Calculated properties

Crystal, System, Functional, Remark, Result
"near-interfacial V_O defect with one S atom added, a-Al2O3 on a-InGa3Zn2O8", "0.7 Å deep in a-Al2O3, measured from interface 1", hybrid DFT (HSE06), one site in one model; a lower structure may be missing; not checked against measurements, "E_bind of S (isolated-atom reference, positive = stable against loss of the atom), EF at the amorphous InGa3Zn2O8 CBM 3.08 eV"
"near-interfacial V_O defect with one S atom added, a-SiO2 on a-InGaZnO4", "1.3 Å deep in a-InGaZnO4, measured from interface 1", hybrid DFT (HSE06), one site in one model; includes a wider rearrangement of the stack; not checked against measurements, "E_bind of S (isolated-atom reference, positive = stable against loss of the atom), same charge +1 with and without the atom 3.09 eV"
"near-interfacial V_O defect with one S atom added, a-Al2O3 on a-InGaZn4O7", "0.1 Å deep in a-Al2O3, measured from interface 1", DFT (r2SCAN), one site in one model; a nearby site is lower; a lower state of another sort isn't counted; a lower structure may be missing; the defect moves or rebonds away from this site; its depth differs with its charge; not checked against measurements, "E_bind of S (isolated-atom reference, positive = stable against loss of the atom), same charge +2 with and without the atom 2.64 eV; binding energy Eb referenced to an isolated S atom, positive for a bound state, for the Fermi level at the valence band maximum of amorphous InGaZn4O7 2.64 eV"
normal near-interface Si-Si bond with S introduced at the site in model 2 of the SiO2/Si(001) stack, "Si side of interface 1, d = 1.9 Å", HISS, one site in one model; not checked against measurements, "E_bind of S (isolated-atom reference, positive = stable against loss of the atom), same charge +2 with and without the atom 4.20 eV; E_bind of S (isolated-atom reference, positive = stable against loss of the atom), same charge +1 with and without the atom 4.09 eV"